| formula | space group | case | functional | result |
|---|---|---|---|---|
| PdNiGe | P4/nmm | neutral interstitial He atom (He_i), supercell size: 24 atoms, reference: pure elements | PET-OMat-S (machine-learned potential) | formation energy E_f 24.20 eV |
| BaSrPtSi | R3m | - | DFT-PBEsol | density of states within about 0.2 eV of the Fermi energy 0.807 states/eV per atom; mean magnitude of the group velocity on the Fermi surface 2.618 10⁵ m/s |